First-principles data

| crystal | space group | theory | result |
|---|---|---|---|
| YTi₂CoIr | I4mm | r2SCAN | mean Bader charge (Y) 1.69 e; mean Bader charge (Ti) 1.19 e; mean Bader charge (Co) -1.73 e; mean Bader charge (Ir) -2.34 e |
| MnIr₃Zn₂ | Cmmm | r2SCAN | plasma frequency 3.11 eV; rms Fermi velocity 2.99 ×10⁵ m/s; resistivity times mean free path 19.4 ×10⁻¹⁶ Ω m²; lowest plasma frequency 2.34 eV; highest plasma frequency 3.85 eV; resistivity times mean free path along best axis 12.5 ×10⁻¹⁶ Ω m² |
| Ba₂GaBi₅ | I4mm | r²SCAN+rVV10 | absorption of a small sphere in water (400 to 700 nm) 13 μm²/μm³; absorption of a small sphere in water (700 to 1350 nm) 4.6 μm²/μm³ |
| C16H14CdN6 | P21/c | r²SCAN+rVV10 | electron density of states mass 9.5 m_e; effective density of conduction states at 300 K 7.3e+20 per cm³; distance to the next conduction band 0.00 eV; hole mass 11 m_e; hole density of states mass 12 m_e; effective density of valence states at 300 K 1e+21 per cm³ |
| body-centered cubic Na | - | r2SCAN | interband ε2 (0.5 eV) 0.00; interband ε2 (0.75 eV) 0.00; interband ε2 (1 eV) 0.00; interband ε2 (1.25 eV) 0.00; interband ε2 (1.5 eV) 0.00; interband ε2 (2 eV) 0.00 |
| Ca₅Ge₂N₆ | C2/m | r²SCAN shifted to the HSE06 gap | refractive index at long wavelengths 2.21; electronic permittivity 4.88; refractive index at 589 nm 2.30; birefringence at long wavelengths 0.067; birefringence at 589 nm 0.086; Abbe number 18 |
| Sr₂NiP₂ | C2/m | r2SCAN | absorption of a small sphere in water (400 to 700 nm) 17 μm²/μm³; absorption of a small sphere in water (700 to 1350 nm) 7.8 μm²/μm³ |
| La3Mg7Pt4 | C2/m | r2SCAN | mean Bader basin volume (La) 23.9 Å³; mean Bader basin volume (Mg) 9.4 Å³; mean Bader basin volume (Pt) 43.5 Å³ |
| AcRhF₇ | P2₁ | r2SCAN | volume 15.9 Å³ per atom |
| K₂ScTe₃O₁₂ | R3̄m | HSE06 | sizes of the largest moments within atomic spheres (O) 0.12 μB |
| Y₄NiSeS₂ | P2/m | r2SCAN | mean Bader basin volume (Y) 15.8 Å³; mean Bader basin volume (Ni) 28.6 Å³; mean Bader basin volume (Se) 30.2 Å³; mean Bader basin volume (S) 27.9 Å³ |
| Cs₃LaNp₂Te₆ | C2/m | r²SCAN+rVV10 | electrons per atom (filled shells, Cs 5p) 6.0; band centre from the valence band top (filled shells, Cs 5p) -8.98 eV; electrons per atom (filled shells, La 5d) 1.8; electrons per atom (filled shells, La 4f) 0.2; band centre from the valence band top (filled shells, La 4f) -1.36 eV; electrons per atom (filled shells, Np 6d) 1.9 |